First-principles data

Compound & Space group & Method & F$_{vib}$(50 K) [meV/atom] & F$_{vib}$(100 K) [meV/atom] & F$_{vib}$(200 K) [meV/atom] & F$_{vib}$(298 K) [meV/atom] & F$_{vib}$(600 K) [meV/atom] & F$_{vib}$(1000 K) [meV/atom] \\
\hline
LaPd2Si2 & I4/mmm & r²SCAN & 32 & 28 & 8 & -22 & -157 & -395 \\